Relaxed structures from a DFT study of these cases:
- an O vacancy with added H near the interface of orthorhombic Hf0.5Zr0.5O2(100) on amorphous SiO2
- an O vacancy near the interface of orthorhombic Hf0.5Zr0.5O2(100) on amorphous SiO2

They can include metastable forms and reference structures, such as a clean host or a free molecule. Learned potentials proposed many of the starting structures, and made any amorphous part.

A periodic cell (HHf25O173Si37Zr25, charge +1), relaxed in r2SCAN:
261
Lattice="11.3069 0 0 0.0483 11.343 0 0 0 25.8547" pbc="T T T"
O 9.667 7.986 0.014
O 11.173 10.26 0.033
O 2.855 6.005 0.106
O 6.706 1.074 0.167
O 4.92 7.649 0.212
O 9.288 1.891 0.291
O 0.341 6.79 0.281
O 7.248 8.842 0.263
O 4.846 4.112 0.394
O 2.43 10.925 0.369
Zr 2.397 1.843 0.955
Zr 9.095 4.125 0.962
Hf 1.084 4.991 0.961
Hf 3.545 9.315 1.068
Zr 11.282 8.599 1.198
Zr 4.619 5.842 1.282
Zr 6.821 10.699 1.279
Hf 10.447 0.612 1.44
Hf 5.886 2.786 1.366
Hf 8.208 7.4 1.411
O 8.784 10.747 1.74
O 4.23 1.593 1.763
O 10.908 3.698 1.825
O 6.57 6.199 1.854
O 1.858 8.44 1.863
O 7.669 3.324 2.434
O 2.013 3.409 2.436
O 5.299 10.084 2.394
O 0.926 1.092 2.453
O 3.16 5.585 2.628
O 8.876 5.615 2.589
O 9.894 7.931 2.563
O 6.463 1.027 2.749
O 4.152 7.913 2.658
O 11.027 10.239 2.687
O 0.676 6.142 2.914
O 5.266 4.045 2.997
O 7.471 8.687 2.966
O 2.997 10.721 3.015
O 9.776 1.628 3.107
Zr 4.58 0.513 3.623
Zr 0.248 2.86 3.622
Zr 2.414 7.338 3.622
Zr 7.044 5.124 3.658
Zr 9.261 9.704 3.73
Hf 7.936 1.823 4.026
Hf 3.414 4.09 4.015
Hf 10.293 6.311 4.022
Hf 5.639 8.598 3.965
Hf 1.247 10.892 3.985
O 3.485 2.001 4.447
O 10.324 4.251 4.514
O 5.811 6.54 4.469
O 1.236 8.803 4.49
O 8.086 11.112 4.523
O 0.502 1.292 5.033
O 5.061 10.348 5.027
O 7.286 3.569 5.066
O 2.751 5.824 5.114
O 9.566 8.102 5.062
O 1.67 3.568 5.234
O 8.462 5.841 5.226
O 6.177 1.308 5.341
O 3.936 8.094 5.267
O 10.712 10.394 5.277
O 4.677 4.263 5.714
O 0.186 6.533 5.713
O 6.958 8.821 5.673
O 2.478 11.095 5.71
O 9.163 2.029 5.76
Zr 2.307 1.816 6.292
Zr 9.105 4.096 6.309
Zr 4.573 6.357 6.289
Zr 0.074 8.643 6.279
Zr 6.853 10.903 6.294
Hf 10.365 0.648 6.618
Hf 8.12 7.442 6.599
Hf 3.651 9.694 6.618
Hf 5.857 2.895 6.668
Hf 1.363 5.149 6.664
O 6.427 6.246 7.115
O 1.928 8.573 7.131
O 4.139 1.753 7.184
O 10.95 3.993 7.17
O 8.683 10.847 7.173
O 0.828 1.146 7.607
O 9.892 7.972 7.649
O 7.626 3.451 7.734
O 3.145 5.674 7.702
O 5.404 10.251 7.661
O 11.042 10.234 7.837
O 1.995 3.411 7.947
O 8.778 5.71 7.856
O 4.281 7.999 7.879
O 6.535 1.178 7.987
O 0.754 6.288 8.348
O 7.514 8.584 8.334
O 9.769 1.769 8.433
O 5.24 3.974 8.431
O 3.066 10.835 8.381
Zr 6.943 5.243 8.926
Zr 2.509 7.455 8.891
Zr 9.219 9.763 8.896
Zr 4.753 0.662 8.969
Zr 0.179 2.908 8.966
Hf 10.211 6.449 9.189
Hf 1.221 10.852 9.152
Hf 5.705 8.73 9.301
Hf 7.934 1.955 9.362
Hf 3.424 4.067 9.36
O 5.701 6.634 9.703
O 1.22 8.797 9.663
O 10.309 4.385 9.827
O 3.534 1.994 9.992
O 8.285 11.304 9.977
O 0.639 1.236 10.129
O 9.609 8.184 10.246
O 2.737 5.856 10.275
O 5.177 10.491 10.258
O 7.306 3.735 10.438
O 8.416 6.008 10.426
O 10.717 10.412 10.375
O 6.193 1.489 10.645
O 1.605 3.579 10.642
O 3.899 8.237 10.58
O 11.32 6.582 11.025
O 7.03 8.973 10.959
O 4.66 4.32 11.071
O 9.178 2.241 11.158
O 2.279 10.86 11.151
Zr 2.203 1.576 11.524
Zr 9.056 4.315 11.514
Zr 4.471 6.434 11.472
Zr 0.143 8.7 11.454
Hf 10.016 0.452 11.68
Zr 6.76 10.991 11.689
Hf 1.25 5.313 11.863
Hf 8.246 7.591 11.854
Hf 5.928 3.083 12.123
O 6.401 6.401 12.19
O 1.825 8.257 12.331
Hf 3.355 9.526 12.35
O 10.891 4.035 12.52
O 0.293 1.518 12.639
O 8.489 11.141 12.603
O 3.013 5.861 12.862
O 9.904 8.223 12.897
O 3.492 1.047 12.998
O 8.807 5.843 13.04
O 10.998 10.373 12.964
O 5.173 10.42 13.103
O 6.111 1.302 13.154
O 4.63 7.777 13.225
O 1.939 3.324 13.274
O 7.476 3.839 13.266
Si 0.328 2.924 13.403
O 4.584 3.484 13.616
Si 6.124 7.274 13.601
O 7.306 8.326 13.553
Si 4.816 0.538 13.792
O 0.8 5.887 13.8
Si 10.338 9.326 14.023
Si 7.831 5.184 14.178
O 2.698 9.903 14.224
Si 2.275 6.177 14.349
Si 3.199 3.573 14.394
O 6.519 6.065 14.659
O 11.132 2.765 14.886
O 0.283 8.772 14.872
O 9.18 9.64 15.115
O 2.905 4.941 15.2
O 2.51 7.487 15.247
Si 1.857 8.978 15.229
O 4.792 0.69 15.424
O 2.92 2.424 15.512
O 8.693 4.983 15.55
O 0.34 0.285 15.951
Si 11.097 1.773 16.142
Si 4.163 1.861 16.37
O 9.525 1.671 16.526
O 9.459 7.378 16.481
O 5.185 3.129 16.588
Si 9.15 8.976 16.599
Si 9.385 5.804 16.77
O 1.737 9.591 16.763
O 10.821 5.074 17.13
Si 0.467 10.515 17.161
O 0.547 2.626 17.327
O 7.708 9.171 17.363
O 10.372 9.704 17.4
O 7.597 3.108 17.546
Si 6.093 3.582 17.845
O 3.684 1.424 17.871
Si 8.928 2.309 17.891
Si 10.863 3.715 18.008
O 6.124 5.168 18.219
O 8.68 5.545 18.204
O 0.57 0.095 18.506
Si 7.032 8.937 18.843
O 8.608 1.077 18.856
O 5.573 2.73 19.119
Si 7.358 5.843 19.071
O 5.418 8.964 19.152
Si 4.252 1.832 19.345
O 7.395 7.43 19.289
O 0.61 4.071 19.409
H 1.277 3.349 19.494
O 1.111 6.758 19.607
O 0.839 9.367 19.836
O 7.646 10.098 19.782
Si 0.312 10.867 19.993
Si 8.553 0.016 20.067
O 4.667 0.512 20.14
O 3.228 2.678 20.329
Si 1.077 5.387 20.431
O 3.125 8.325 20.4
O 10.069 10.808 20.366
O 7.468 5.098 20.497
Si 1.538 8.101 20.469
Si 4.697 8.641 20.59
O 2.552 5.034 20.881
O 0.979 0.42 21.116
O 5.036 4.391 21.18
O 8.05 0.847 21.323
Si 3.55 3.888 21.428
O 5.353 7.372 21.351
Si 4.646 0.084 21.708
Si 6.542 4.588 21.727
O 0.094 5.439 21.69
O 4.918 9.841 21.655
O 0.885 7.903 21.941
O 7.122 3.178 22.216
O 3.238 0.428 22.359
O 5.761 0.903 22.539
Si 7.217 1.592 22.452
Si 1.665 0.643 22.562
Si 0.37 6.624 22.818
O 6.465 5.677 22.922
Si 5.495 6.984 22.926
O 3.341 3.662 23.01
O 1.363 2.139 23.111
O 4.065 6.705 23.604
O 10.337 6.765 23.679
O 1.202 10.917 23.668
O 8.069 1.402 23.809
O 1.599 6.279 23.775
O 6.197 8.191 23.763
Si 2.464 2.845 24.129
Si 2.81 6.973 24.639
O 3.267 1.721 24.938
O 2.648 8.497 25.136
Si 7.905 1.914 25.307
Si 10.164 6.444 25.285
Si 5.872 8.676 25.259
Si 1.12 11.095 25.265
O 1.839 3.593 25.47
O 10.668 4.806 25.526
O 7.414 3.417 25.649
O 5.197 10.104 25.618
O 0.569 1.224 25.773
O 8.617 5.899 25.824

A periodic cell (HHf25O173Si37Zr25, charge +1), relaxed in r2SCAN:
261
Lattice="11.3069 0 0 0.0483 11.343 0 0 0 25.8547" pbc="T T T"
O 9.675 8.016 0.031
O 11.201 10.276 0.033
O 6.741 1.078 0.1
O 2.866 6.024 0.121
O 9.315 1.884 0.239
O 4.931 7.661 0.211
O 0.342 6.806 0.304
O 7.257 8.852 0.261
O 4.883 4.136 0.374
O 2.463 10.951 0.383
Zr 2.416 1.865 0.95
Zr 9.108 4.139 0.933
Hf 1.087 5.002 0.945
Hf 3.563 9.329 1.073
Zr 11.297 8.62 1.205
Hf 5.913 2.793 1.329
Zr 4.636 5.853 1.279
Zr 6.838 10.722 1.252
Hf 10.463 0.626 1.425
Hf 8.223 7.417 1.417
O 8.799 10.755 1.726
O 4.257 1.611 1.753
O 10.914 3.707 1.809
O 6.581 6.219 1.854
O 1.87 8.463 1.878
O 0.938 1.107 2.448
O 7.683 3.339 2.402
O 2.025 3.429 2.429
O 5.323 10.102 2.383
O 3.191 5.602 2.64
O 8.89 5.626 2.581
O 9.913 7.944 2.573
O 6.491 1.042 2.716
O 4.165 7.932 2.658
O 11.036 10.258 2.686
O 0.695 6.146 2.922
O 5.283 4.047 2.979
O 7.487 8.692 2.974
O 3.017 10.74 3.021
O 9.784 1.643 3.089
Zr 4.605 0.531 3.608
Zr 0.261 2.873 3.609
Zr 7.054 5.135 3.644
Zr 2.425 7.348 3.621
Zr 9.272 9.716 3.728
Hf 7.95 1.835 4.008
Hf 3.43 4.099 4.009
Hf 10.305 6.32 4.017
Hf 5.652 8.611 3.958
Hf 1.262 10.905 3.979
O 3.494 2.007 4.438
O 10.333 4.258 4.508
O 5.823 6.55 4.466
O 1.246 8.816 4.494
O 8.092 11.126 4.515
O 0.509 1.305 5.024
O 7.299 3.576 5.05
O 5.069 10.36 5.019
O 2.76 5.833 5.117
O 9.573 8.114 5.064
O 1.682 3.578 5.228
O 8.472 5.85 5.222
O 6.181 1.32 5.32
O 3.945 8.104 5.265
O 10.719 10.405 5.274
O 4.691 4.272 5.706
O 0.192 6.542 5.714
O 6.965 8.833 5.674
O 2.477 11.104 5.714
O 9.169 2.035 5.752
Zr 2.311 1.824 6.284
Zr 9.112 4.103 6.299
Zr 4.58 6.367 6.283
Zr 0.08 8.653 6.274
Zr 6.858 10.914 6.284
Hf 10.37 0.657 6.611
Hf 8.127 7.45 6.593
Hf 3.656 9.703 6.611
Hf 5.864 2.901 6.658
Hf 1.371 5.156 6.659
O 6.433 6.255 7.112
O 1.932 8.582 7.133
O 4.146 1.76 7.176
O 10.955 3.998 7.165
O 8.686 10.854 7.17
O 0.83 1.154 7.601
O 9.896 7.979 7.649
O 7.629 3.458 7.724
O 3.152 5.68 7.7
O 5.407 10.26 7.651
O 11.045 10.242 7.835
O 2.001 3.416 7.943
O 8.782 5.715 7.853
O 4.284 8.008 7.875
O 6.541 1.184 7.978
O 0.757 6.292 8.347
O 7.517 8.591 8.334
O 9.771 1.776 8.431
O 5.244 3.977 8.426
O 3.07 10.842 8.381
Zr 6.944 5.248 8.919
Zr 2.511 7.462 8.886
Zr 9.222 9.769 8.891
Zr 4.756 0.668 8.96
Zr 0.183 2.913 8.959
Hf 1.224 10.854 9.149
Hf 10.213 6.453 9.184
Hf 5.707 8.735 9.293
Hf 7.937 1.96 9.356
Hf 3.428 4.072 9.353
O 5.699 6.638 9.697
O 1.217 8.799 9.663
O 10.307 4.387 9.825
O 3.539 1.997 9.993
O 8.29 11.309 9.981
O 0.647 1.24 10.121
O 9.606 8.188 10.245
O 5.184 10.497 10.246
O 2.736 5.86 10.271
O 7.307 3.737 10.431
O 8.415 6.01 10.425
O 10.718 10.418 10.377
O 6.195 1.491 10.64
O 1.606 3.582 10.637
O 3.893 8.245 10.58
O 11.319 6.585 11.021
O 7.027 8.975 10.959
O 4.66 4.325 11.068
O 9.174 2.244 11.161
O 2.275 10.858 11.152
Zr 0.137 8.702 11.449
Zr 2.203 1.576 11.519
Zr 9.054 4.317 11.513
Zr 4.465 6.44 11.465
Hf 10.003 0.451 11.681
Zr 6.752 10.992 11.685
Hf 8.239 7.591 11.849
Hf 1.249 5.315 11.855
Hf 5.921 3.079 12.114
O 6.394 6.412 12.182
O 1.812 8.258 12.34
Hf 3.341 9.525 12.362
O 10.892 4.035 12.512
O 0.287 1.516 12.632
O 8.48 11.141 12.609
O 3.01 5.863 12.859
O 9.9 8.211 12.894
O 3.478 1.033 13.004
O 8.793 5.842 13.047
O 10.982 10.37 12.976
O 5.164 10.414 13.1
O 6.099 1.297 13.151
O 4.617 7.784 13.22
O 1.946 3.313 13.268
O 7.459 3.839 13.261
Si 0.332 2.925 13.392
O 4.582 3.474 13.613
Si 6.111 7.283 13.594
O 7.298 8.329 13.553
Si 4.808 0.531 13.792
O 0.796 5.878 13.795
Si 10.323 9.313 14.021
Si 7.802 5.186 14.174
O 2.679 9.895 14.243
Si 2.269 6.165 14.347
Si 3.201 3.561 14.396
O 6.489 6.069 14.648
O 11.156 2.776 14.881
O 0.257 8.77 14.895
O 9.153 9.599 15.117
O 2.905 4.932 15.194
Si 1.838 8.962 15.239
O 2.491 7.475 15.252
O 4.782 0.665 15.426
O 2.93 2.418 15.522
O 8.634 4.983 15.564
O 0.39 0.306 15.975
Si 11.158 1.805 16.148
Si 4.16 1.833 16.386
O 9.565 1.653 16.508
O 5.219 3.072 16.602
O 9.457 7.362 16.551
Si 9.141 8.954 16.605
Si 9.392 5.763 16.774
O 1.706 9.56 16.785
O 10.812 5.007 17.036
Si 0.478 10.531 17.176
O 0.579 2.631 17.344
O 7.728 9.21 17.418
O 10.305 9.811 17.399
O 7.582 2.94 17.679
O 3.682 1.398 17.886
Si 9.036 2.367 17.864
Si 6.087 3.516 17.885
H 9.102 0.113 17.965
Si 10.962 3.754 18.075
O 6.164 5.107 18.199
O 8.709 5.462 18.216
O 0.546 0.084 18.54
O 8.758 0.747 18.636
Si 7.053 8.89 18.884
Si 7.383 5.78 19.073
O 5.542 2.703 19.163
O 5.45 8.951 19.174
O 7.422 7.374 19.257
Si 4.223 1.791 19.38
O 0.265 4.162 19.488
O 1.034 6.722 19.631
O 0.846 9.326 19.818
O 7.713 10.005 19.889
Si 0.384 10.834 20.037
O 4.669 0.44 20.123
Si 8.658 11.264 20.145
O 3.122 8.241 20.323
O 3.273 2.592 20.428
Si 0.931 5.299 20.409
O 7.442 5.064 20.511
Si 1.527 8.034 20.454
O 10.136 10.822 20.488
Si 4.67 8.587 20.578
O 2.436 4.965 20.839
O 1.106 0.349 21.135
O 8.078 1.065 21.098
O 4.956 4.483 21.143
O 5.37 7.35 21.346
Si 3.486 3.9 21.407
Si 4.668 0.026 21.695
Si 6.454 4.601 21.716
O 4.829 9.775 21.659
O 0.062 5.463 21.757
O 0.928 7.923 21.959
O 6.963 3.165 22.219
O 3.334 0.47 22.43
Si 7.236 1.604 22.381
O 5.903 0.718 22.471
Si 1.748 0.641 22.588
Si 0.382 6.648 22.829
O 6.435 5.667 22.934
Si 5.489 6.989 22.931
O 3.343 3.71 23.013
O 1.4 2.129 23.12
O 4.054 6.749 23.607
O 8.128 1.428 23.717
O 10.354 6.844 23.698
O 1.268 10.911 23.682
O 1.593 6.301 23.814
O 6.211 8.194 23.758
Si 2.488 2.874 24.125
Si 2.808 6.997 24.653
O 3.306 1.766 24.948
Si 7.943 1.918 25.239
O 2.648 8.519 25.162
Si 10.174 6.479 25.285
Si 5.883 8.683 25.254
Si 1.156 11.104 25.272
O 1.845 3.61 25.467
O 10.677 4.832 25.508
O 7.451 3.419 25.596
O 5.21 10.114 25.607
O 0.598 1.235 25.767
O 8.627 5.925 25.821

A periodic cell (HHf25O173Si37Zr25, charge +1), relaxed in r2SCAN:
261
Lattice="11.3069 0 0 0.0483 11.343 0 0 0 25.8547" pbc="T T T"
O 9.677 8.01 0.028
O 11.203 10.278 0.03
O 6.734 1.076 0.155
O 2.864 6.017 0.171
O 4.93 7.647 0.212
O 7.252 8.836 0.247
O 9.309 1.906 0.295
O 0.328 6.786 0.332
O 4.851 4.109 0.418
O 2.461 10.943 0.381
Zr 2.431 1.861 0.933
Hf 1.083 4.973 0.931
Zr 9.108 4.14 0.966
Hf 3.558 9.317 1.077
Zr 11.3 8.619 1.197
Zr 4.644 5.847 1.298
Zr 6.84 10.698 1.266
Hf 10.473 0.623 1.434
Hf 5.909 2.786 1.377
Hf 8.226 7.414 1.417
O 8.805 10.746 1.732
O 4.253 1.588 1.765
O 10.919 3.697 1.826
O 6.592 6.202 1.867
O 1.867 8.452 1.889
O 7.697 3.327 2.446
O 2.036 3.428 2.422
O 5.326 10.091 2.398
O 0.952 1.101 2.452
O 8.897 5.622 2.595
O 9.92 7.935 2.572
O 6.49 1.029 2.745
O 3.23 5.597 2.684
O 4.17 7.925 2.659
O 11.046 10.249 2.687
O 0.713 6.127 2.942
O 5.298 4.022 3.019
O 7.489 8.692 2.969
O 3.02 10.716 3.028
O 9.798 1.624 3.112
Zr 4.604 0.513 3.619
Zr 0.274 2.862 3.616
Zr 2.43 7.335 3.626
Zr 7.066 5.122 3.665
Zr 9.282 9.707 3.729
Hf 7.958 1.822 4.025
Hf 3.436 4.086 4.029
Hf 10.319 6.308 4.022
Hf 5.656 8.598 3.965
Hf 1.267 10.893 3.982
O 3.495 1.991 4.451
O 10.339 4.244 4.519
O 5.831 6.539 4.478
O 1.248 8.803 4.503
O 8.1 11.11 4.527
O 0.518 1.292 5.034
O 5.076 10.345 5.031
O 7.305 3.565 5.077
O 2.761 5.823 5.141
O 9.58 8.102 5.067
O 1.687 3.564 5.238
O 8.481 5.836 5.235
O 6.189 1.305 5.339
O 3.951 8.091 5.267
O 10.724 10.394 5.275
O 4.693 4.257 5.725
O 0.193 6.527 5.729
O 6.971 8.816 5.681
O 2.485 11.088 5.72
O 9.176 2.023 5.768
Zr 2.319 1.808 6.291
Zr 9.12 4.09 6.308
Zr 4.586 6.354 6.291
Zr 0.087 8.639 6.276
Zr 6.866 10.898 6.292
Hf 10.379 0.641 6.614
Hf 8.134 7.435 6.599
Hf 3.663 9.687 6.616
Hf 5.874 2.887 6.67
Hf 1.376 5.143 6.669
O 6.442 6.235 7.123
O 1.943 8.559 7.135
O 4.151 1.746 7.191
O 10.961 3.982 7.179
O 8.695 10.84 7.178
O 0.837 1.138 7.611
O 7.639 3.442 7.742
O 3.161 5.661 7.715
O 9.905 7.962 7.656
O 5.415 10.243 7.664
O 11.055 10.224 7.832
O 8.79 5.699 7.87
O 4.297 7.986 7.874
O 6.547 1.166 7.987
O 2.005 3.399 7.953
O 7.526 8.574 8.34
O 9.779 1.758 8.442
O 5.254 3.962 8.44
O 0.764 6.27 8.361
O 3.077 10.824 8.384
Zr 6.955 5.231 8.929
Zr 2.52 7.445 8.889
Zr 9.235 9.748 8.891
Zr 4.76 0.65 8.968
Zr 0.188 2.895 8.965
Hf 1.23 10.841 9.149
Hf 10.222 6.437 9.196
Hf 5.715 8.719 9.295
Hf 7.944 1.944 9.359
Hf 3.432 4.058 9.354
O 5.714 6.623 9.709
O 1.221 8.782 9.657
O 10.315 4.366 9.847
O 3.542 1.982 10.001
O 8.297 11.291 9.984
O 0.642 1.224 10.13
O 2.74 5.842 10.28
O 9.616 8.169 10.251
O 5.18 10.474 10.264
O 7.312 3.72 10.447
O 10.727 10.395 10.37
O 8.429 5.99 10.452
O 6.196 1.472 10.633
O 3.904 8.223 10.558
O 1.611 3.561 10.653
O 11.324 6.561 11.038
O 7.038 8.955 10.965
O 4.665 4.312 11.07
O 2.278 10.85 11.135
O 9.174 2.226 11.173
Zr 2.2 1.563 11.525
Zr 9.068 4.292 11.524
Zr 4.471 6.424 11.462
Zr 0.159 8.683 11.452
Hf 10.019 0.43 11.675
Zr 6.777 10.975 11.683
Hf 1.253 5.286 11.868
Hf 8.255 7.582 11.86
Hf 5.913 3.056 12.098
O 6.408 6.394 12.2
O 1.851 8.239 12.309
Hf 3.374 9.525 12.318
O 0.286 1.492 12.639
O 10.884 4.008 12.553
O 8.502 11.114 12.609
O 3.031 5.816 12.861
O 9.912 8.204 12.9
O 3.5 1.006 12.987
O 11.019 10.35 12.953
O 6.126 1.282 13.138
O 8.806 5.828 13.095
O 5.196 10.399 13.098
O 4.624 7.782 13.192
O 1.922 3.278 13.299
O 7.43 3.828 13.275
Si 0.309 2.883 13.432
O 4.565 3.427 13.61
Si 6.111 7.292 13.59
O 7.309 8.323 13.564
Si 4.834 0.517 13.777
O 0.816 5.859 13.804
Si 10.367 9.307 14.019
Si 7.756 5.185 14.152
O 2.723 9.881 14.192
Si 2.297 6.128 14.345
Si 3.19 3.52 14.403
O 6.468 6.077 14.661
O 0.319 8.733 14.845
O 11.091 2.693 14.907
O 9.223 9.641 15.12
O 2.91 4.892 15.205
O 2.561 7.449 15.211
Si 1.899 8.931 15.185
O 4.833 0.688 15.409
O 2.91 2.368 15.526
O 8.526 4.909 15.618
O 0.379 0.255 15.983
Si 11.106 1.731 16.196
Si 4.175 1.832 16.363
O 9.454 7.35 16.407
O 5.142 3.174 16.536
H 7.935 3.835 16.477
O 9.526 1.563 16.593
Si 9.201 8.966 16.599
O 1.812 9.523 16.717
Si 9.393 5.796 16.754
O 10.765 4.97 16.983
O 7.604 3.206 17.236
Si 0.566 10.45 17.155
O 0.512 2.591 17.38
O 7.768 9.16 17.381
O 10.456 9.648 17.389
Si 6.035 3.66 17.772
O 3.819 1.381 17.881
Si 8.947 2.327 17.896
Si 10.89 3.739 18.072
O 6.16 5.225 18.141
O 8.692 5.557 18.193
O 0.873 11.293 18.506
O 8.176 1.267 18.813
Si 7.049 8.963 18.853
O 5.693 2.765 19.046
Si 7.375 5.878 19.07
O 5.432 8.983 19.14
Si 4.384 1.824 19.349
O 7.411 7.455 19.316
O 0.228 4.244 19.441
O 1.074 6.787 19.673
O 7.669 10.139 19.771
Si 8.445 0.161 19.983
O 0.539 9.315 20.042
Si 0.304 10.893 19.969
O 10.047 11.196 20.016
O 4.897 0.544 20.155
O 3.376 2.613 20.339
O 3.04 8.512 20.293
Si 0.94 5.334 20.389
O 7.434 5.081 20.459
Si 1.481 8.12 20.52
Si 4.629 8.687 20.55
O 2.438 4.933 20.793
O 4.973 4.492 21.107
O 0.933 0.386 21.15
O 8.036 0.88 21.335
O 5.212 7.388 21.326
Si 3.508 3.894 21.365
O 4.91 9.851 21.64
Si 4.695 0.098 21.713
Si 6.469 4.614 21.687
O 0.086 5.464 21.752
O 1.051 7.877 22.063
O 6.999 3.187 22.19
O 3.254 0.465 22.267
Si 1.685 0.647 22.546
Si 7.197 1.618 22.469
O 5.787 0.852 22.631
O 6.428 5.72 22.866
Si 0.419 6.604 22.864
Si 5.433 7.01 22.898
O 3.356 3.671 22.966
O 1.381 2.135 23.109
O 4.037 6.705 23.63
O 10.375 6.817 23.709
O 6.155 8.21 23.735
O 1.278 10.918 23.677
O 8.103 1.488 23.796
O 1.588 6.205 23.885
Si 2.491 2.86 24.095
Si 2.8 6.961 24.682
O 3.298 1.742 24.919
O 2.632 8.49 25.173
Si 5.871 8.676 25.247
Si 7.927 1.936 25.311
Si 10.174 6.465 25.294
Si 1.157 11.108 25.265
O 1.862 3.603 25.445
O 10.67 4.811 25.519
O 5.203 10.104 25.623
O 7.423 3.431 25.672
O 0.599 1.236 25.772
O 8.63 5.917 25.832
